Calculations on fluorite AmO$_2$ ((001)-plane biaxial strain: +1.5%) with PBEsol+SOC yield a net magnetic moment μ of 1.55 μ_B/atom.
With HSE06, we obtain for Sr$_2$CoAl$_2$O$_6$ [C2/m, #12] a net magnetic moment μ of 0.27 μ_B/atom.
Calculations on MnFeGe [P6$_3$/mmc, #194] (under an applied pressure of 3 GPa) with r2SCAN yield a net magnetic moment μ of 1.91 μ_B/atom.
Calculations on TaMnNi$_6$ [P4/mmm, #123] with r2SCAN yield a net magnetic moment μ of 0.61 μ_B/atom.
With optB86b-vdW, we obtain for FeSi-type CrGe (ferromagnetic alignment) a net magnetic moment μ of 0.43 μ_B/atom.
With rVV10, we obtain for C$_{20}$H$_{16}$Br$_4$FeS$_8$Se$_8$ [P-1, #2] (under uniaxial strain of +1% in the [010] direction) a net magnetic moment μ of 0.08 μ_B/atom.
With HSE06, we obtain for MoMnCrO$_6$ [P312, #149] (remark: not the ground state) a net magnetic moment μ of 0.78 μ_B/atom.
Calculations on La3MnAlS7 [P63] (spins ferromagnetic) with vdW-DF yield a net magnetic moment μ of 0.42 μ_B/atom.